Calculated properties

- tetragonal Ag3 Al4 Cu1 La2 (P$\bar{4}$m2), neutral antisite copper on the silver sublattice ($\mathrm{Cu_{Ag}}$) (4-fold site), supercell size: 40 atoms: vdW-DF DOS near E$_{F}$ (about ±0.4 eV) 0.661 states/eV per atom